First-principles data

With ωB97M-V//r2SCAN+rVV10, we obtain for the reaction O-H* + Hf(OtBu)4 → O-Hf(OtBu)3* + tBuOH (Hf(OtBu)4 = tetrakis(tert-butoxo)hafnium) on non-crystalline InGaZnO4 with 6.9 surface OH groups per square nanometer (2.33 nm² supercell) (remark: r2SCAN+rVV10 missed its lab check on barriers; one patch of a glass that a learned potential made; the slab has a lower form) a ΔE‡ relative to the separated reactants of -2.54 eV.